{"formula": "ordered Ta0.5Nb0.5C", "sg": "I41/amd", "case": "(101) facet, 8.0 Å thick", "xc": "r2SCAN meta-GGA", "calculated energy band gap [eV]": 0.00}
{"formula": "ZnRh2Y3Mg3", "sg": "P-62m", "case": "(10-10) facet, 19.2 Å thick", "xc": "HSE06 hybrid DFT", "calculated energy band gap [eV]": 0.00}
{"formula": "ZnK4AsP", "sg": "R3m", "xc": "HSE03", "calculated energy band gap [eV]": 1.39}
{"formula": "Pt2YMg4", "sg": "P42/mnm", "case": "(001) facet, 11.1 Å thick", "xc": "DFT (PBEsol)", "calculated energy band gap [eV]": 0.00}
{"formula": "CuRu2NbTa2", "sg": "P4mm", "xc": "HSE06 hybrid DFT", "calculated energy band gap [eV]": 0.00}
{"formula": "Sn3Ge4", "sg": "C2/m", "case": "(100) facet, 14.1 Å layer with hydrogen surface passivation", "xc": "HSE06 hybrid DFT", "calculated energy band gap [eV]": 0.49}
{"formula": "Mn2ZnC", "sg": "R3m", "case": "(11-20) surface, 5.6 Å film", "xc": "DFT (PBEsol)", "calculated energy band gap [eV]": 0.00}
{"formula": "MoMgCaBaO6", "sg": "F-43m", "xc": "HSE06 hybrid DFT", "calculated energy band gap [eV]": 3.50}
{"formula": "GaPd2MgSr", "sg": "I-4m2", "case": "(100) facet, 4.2 Å thick", "xc": "HISS+SOC", "calculated energy band gap [eV]": 0.00}
{"formula": "MgCd4O5", "sg": "I4/m", "case": "(001) surface, 6.9 Å film", "xc": "HSE06 hybrid DFT", "calculated energy band gap [eV]": 1.60}
{"formula": "ordered Hg0.6Zn0.4Te", "sg": "C2", "case": "(100) facet, 10.0 Å thick", "xc": "HSE06 hybrid DFT", "calculated energy band gap [eV]": 1.96}
{"formula": "W3GeSi5", "case": "(110)-oriented film, t ≈ 9 Å, outermost Ge atoms replaced with Pt", "xc": "HSE06 hybrid DFT", "calculated energy band gap [eV]": 0.00}
{"formula": "ordered Hg0.5Zn0.5S0.75Te0.25", "sg": "P3m1", "xc": "HSE06 hybrid DFT", "calculated energy band gap [eV]": 0.00}
{"formula": "InAuZr", "sg": "P63/mmc", "case": "(11-20) facet, 4.8 Å thick", "xc": "r2SCAN+SOC", "calculated energy band gap [eV]": 0.00}
{"formula": "ordered Hg0.5Zn0.5S", "sg": "Pmc21", "case": "(010) facet, 6.9 Å thick", "xc": "GW (G0W0 from PBE)", "calculated energy band gap [eV]": 2.79}
{"formula": "GaRu2W", "sg": "P4/mmm", "case": "(110) facet, 4.2 Å thick", "xc": "DFT-LDA", "calculated energy band gap [eV]": 0.00}
{"formula": "SnAg3", "sg": "P63/mmc", "case": "(0001) facet, 9.5 Å thick", "xc": "r2SCAN meta-GGA", "calculated energy band gap [eV]": 0.00, "experiment": "bulk SnAg3 (Pmmn): band gap = 0 eV (a metal, no gap)"}
{"formula": "Al4Pd2Mn", "sg": "C2/m", "xc": "AM05", "calculated energy band gap [eV]": 0.00}
{"formula": "Cu5Rh", "sg": "P4/mmm", "case": "(110) facet, 11.0 Å thick", "xc": "DFT (PBEsol)", "calculated energy band gap [eV]": 0.00}
{"formula": "FeTa", "sg": "Pm-3m", "case": "(110) facet, 6.4 Å thick", "xc": "PBEsol+DMFT", "calculated energy band gap [eV]": 0.00}
{"formula": "AuNiY", "sg": "P21/c", "xc": "r2SCAN meta-GGA", "calculated energy band gap [eV]": 0.00}
{"formula": "CaNbO4", "sg": "P-1", "xc": "HSE06 hybrid DFT", "calculated energy band gap [eV]": 4.73}
{"formula": "Zn2Ca2Sr", "case": "(100)-oriented film, about 9 Å thick, orientation given in the ordered crystal's axes, with lithium in place of the outermost calcium", "xc": "HSE06 hybrid DFT", "calculated energy band gap [eV]": 0.00}
{"formula": "germanium (Ge)", "sg": "P42/mnm", "xc": "HSE06 hybrid DFT", "calculated energy band gap [eV]": 1.53}